Simulation summary

We ran PET-MAD-S 1.6 (machine-learned potential) on GaBSb<sub>2</sub> (P3m1) and found that its formation enthalpy is 0.21 eV/atom.
When Pb<sub>2</sub>Cd<sub>4</sub>Se<sub>3</sub>Te<sub>3</sub> (P3m1) is calculated with DFT (PBEsol), the formation enthalpy is -0.35 eV/atom.
We ran SevenNet-0 (machine-learned potential) on Ga2PSb (P-4m2) (P-4m2 order with 17% unlike pairs) and found that its formation enthalpy is -0.24 eV/atom.
When Ti<sub>2</sub>MnCo<sub>3</sub> intermetallic (Pmma) is calculated with DFT (PBE), the formation enthalpy is -0.30 eV/atom.
When La<sub>2</sub>TiGaO<sub>6</sub> (lanthanum titanium gallium oxide) (P4/mmm) is calculated with DFT (PBEsol), the formation enthalpy is -3.00 eV/atom.
When PtNiGe (Amm2) is calculated with MACE-MPA-0 (machine-learned potential), the formation enthalpy is -0.34 eV/atom.
When Ge<sub>3</sub>N<sub>4</sub> (I-43d) is calculated with PET-OMAD-S+D3(BJ) (machine-learned potential), the formation enthalpy is -0.24 eV/atom. Experimentally, Ge3N4 (phase not stated) has a formation enthalpy of -15.7 kcal/mol (298 K).
We ran DFT (r2SCAN) on Ag3Cu3Sn2 (R-3m) (remark: doubtful: it includes the strain energy of another functional's geometry) and found that its formation enthalpy is 0.13 eV/atom.
We ran SevenNet-l3i5 (machine-learned potential) on Pt<sub>5</sub>InAs (platinum indium arsenide) (P4/mmm) and found that its formation enthalpy is -0.36 eV/atom.
We ran PET-MAD-S 1.6 (machine-learned potential) on Mg<sub>2</sub>MoP<sub>2</sub>F (P-6m2) and found that its formation enthalpy is -1.16 eV/atom.
When Ge<sub>2</sub>Sc<sub>2</sub>S<sub>5</sub> (P-3m1) is calculated with DFT (PBE) (remark: doubtful: it includes the strain energy of another functional's geometry), the formation enthalpy is -1.12 eV/atom.
We ran SevenNet-0+D3(BJ) (machine-learned potential) on ScPb<sub>2</sub>TaO<sub>6</sub> (scandium lead tantalum oxide) (Amm2) and found that its formation enthalpy is -2.45 eV/atom.
When TaC (tantalum carbide) (P-62m) is calculated with DFT (PBE), the formation enthalpy is -0.15 eV/atom. When TaC (NaCl type, Fm-3m) is measured, the formation enthalpy is -34.2 kcal/mol (298 K).
We ran PBE+D3(BJ) on Bi<sub>6</sub>TeSe<sub>5</sub> (P3m1) and found that its formation enthalpy is -0.31 eV/atom.
When defect chalcopyrite HgGa<sub>2</sub>Se<sub>4</sub> (I-4) is calculated with DFT (LDA), the formation enthalpy is -0.50 eV/atom.
We ran SevenNet-0 (machine-learned potential) on HoPtBi intermetallic (P4<sub>2</sub>/mmc) and found that its formation enthalpy is -0.84 eV/atom.
We ran r2SCAN+D3(BJ) on CuBiSCl<sub>2</sub> (Cmcm) and found that its formation enthalpy is -0.77 eV/atom.
We ran DFT (PBE) on ordered Cd<sub>0.8</sub>Hg<sub>0.2</sub>Te (I-4) and found that its formation enthalpy is -0.37 eV/atom.
When ordered Ge<sub>0.5</sub>Si<sub>0.5</sub>O<sub>2</sub> (P3) (P3 ordering, 50% unlike pairs) is calculated with SevenNet-0 (machine-learned potential), the formation enthalpy is -2.23 eV/atom.
We ran PET-OMat-S (machine-learned potential) on Ru2RhNi (P3m1) and found that its formation enthalpy is 0.05 eV/atom.
When ordered WS<sub>1.5</sub>Se<sub>0.5</sub> (P-3m1) is calculated with DFT (LDA) (remark: doubtful: it includes the strain energy of another functional's geometry), the formation enthalpy is -0.91 eV/atom.
We ran DFT (PBE) on Tb3Ni6Ga2 (Im-3m) and found that its formation enthalpy is -0.54 eV/atom.
When LaNbO<sub>4</sub> (lanthanum niobium oxide) (P-4m2) is calculated with DFT (LDA) (remark: doubtful: it includes the strain energy of another functional's geometry), the formation enthalpy is -3.24 eV/atom.
We ran DFT (PBE) on a two-dimensional structure of Mg<sub>2</sub>SnSe<sub>6</sub>S and found that its formation enthalpy is -0.47 eV/atom.
When Sc<sub>2</sub>Ti<sub>2</sub>O<sub>7</sub> (scandium titanium oxide) (C2/m) is calculated with MACE-MPA-0 (machine-learned potential), the formation enthalpy is -3.46 eV/atom.
We ran SevenNet-l3i5 (machine-learned potential) on CuIn<sub>2</sub>Sn<sub>2</sub> intermetallic (C2/c) and found that its formation enthalpy is 0.00 eV/atom.
We ran DFT (PBEsol) on MgCdZn2O4 (P3m1) and found that its formation enthalpy is -1.65 eV/atom.
When KCrP<sub>2</sub>O<sub>7</sub> (C2) is calculated with DFT (r2SCAN) (remark: doubtful: it includes the strain energy of another functional's geometry), the formation enthalpy is -2.46 eV/atom.
We ran DFT (r2SCAN) on ordered Zr<sub>0.25</sub>Ti<sub>0.75</sub>O<sub>2</sub> (Pmmm) and found that its formation enthalpy is -3.41 eV/atom.
We ran DFT (PBE) on Ti<sub>3</sub>Nb<sub>2</sub>N<sub>5</sub> (titanium niobium nitride) (R-3m) and found that its formation enthalpy is -1.45 eV/atom.
When PtMoS4 (P-3m1) is calculated with rev-vdW-DF2, the formation enthalpy is -0.56 eV/atom.
We ran DFT (PBE) on Co<sub>4</sub>HfVSi<sub>4</sub> (cobalt hafnium vanadium silicide) (Cmmm) and found that its formation enthalpy is -0.55 eV/atom.